DFT results

[r²SCAN+rVV10] freestanding HfO2 membrane with (001) faces and 8 cation layers, derived from the monoclinic P21/c polymorph, with 2 × (O replaced by 2 F) on each face per 26 Å² cell (remark: not checked against measurements; the k-mesh can miss a band edge): electron affinity (from the bulk band edge, mean of both faces) = 4.93 eV
[r²SCAN+rVV10] a free-standing (001) film of 2 cation layers cut from polar orthorhombic (Pca21) Hf0.5Zr0.5O2, polar axis c, Hf and Zr in alternate planes, with 2 H2O taken up on each face and 1 × (H⁺ taken off on the positive face and H⁺ added on the negative face) per 26 Å² cell (remark: not checked against measurements; sensitive to the arrangement of H; the k-mesh can miss a band edge): electron affinity (from the bulk band edge, polarization's positive face) = 1.48 eV, electron affinity (from the bulk band edge, polarization's negative face) = 1.65 eV
[one-shot HSE06 on r²SCAN+rVV10 orbitals and geometries] freestanding ZrO2 membrane with (110) faces and 8 cation layers, derived from the monoclinic P21/c polymorph, with 2 H2O taken up on each face per 39 Å² cell (remark: not checked against measurements; sensitive to the arrangement of H; the k-mesh can miss a band edge): electron affinity (from the bulk band edge, mean of both faces) = 1.27 eV